DFT results

- ordered Mg₀.₄Zn₀.₆O (space group R3m): LDA CBM effective mass 0.24 m₀